Computed values

cubic Be₄OSe₃ (P-43m, No. 215) / PBEsol (remark: without LO-TO splitting) / top optical phonon: 646 cm-1
orthorhombic ordered In₀.₂Al₀.₈N (Imm2, No. 44), -2% (001) biaxial strain / PBEsol (remark: without LO-TO splitting) / top optical phonon: 791 cm-1
Cd2SnPbGe2P2As2 (P1), +1.6% biaxial strain in the (100) plane, other dimensions held / r2SCAN (remark: without LO-TO splitting) / top optical phonon: 311 cm-1
Pb3Sn3S2Se4 (P-3m1), +2.25% uniaxial strain along [1-100] / r2SCAN (remark: without LO-TO splitting) / top optical phonon: 225 cm-1
orthorhombic ordered Ge₀.₅Si₀.₅O₂ (Cmmm, No. 65) / vdW-DF (remark: without LO-TO splitting) / top optical phonon: 826 cm-1
hexagonal titanium monosulphide (P6₃/mmc, No. 194), -0.8% (10-10) biaxial strain / PBEsol (remark: without LO-TO splitting) / top optical phonon: 370 cm-1
orthorhombic Cu₂NiP₄PtSr₄ (Imm2, No. 44) / PBEsol (remark: without LO-TO splitting) / top optical phonon: 337 cm-1
orthorhombic lithium sodium niobium sulfide LiNaNb₂S₆ (Pmm2, No. 25) / SevenNet-l3i5 (machine-learned potential) (remark: without LO-TO splitting) / top optical phonon: 506 cm-1
CaMgLi (I4mm) / HSE06 (remark: without LO-TO splitting) / top optical phonon: 287 cm-1
cubic Hf-Au-Cu compound HfAuCu₄ (F-43m, No. 216) / r2SCAN (remark: without LO-TO splitting) / top optical phonon: 339 cm-1
orthorhombic Nb-V-Fe compound NbVFe (Imma, No. 74) / HSEsol (remark: without LO-TO splitting) / top optical phonon: 425 cm-1
tetragonal SSbSc (P4/nmm, No. 129) / HSE06 (remark: without LO-TO splitting) / top optical phonon: 305 cm-1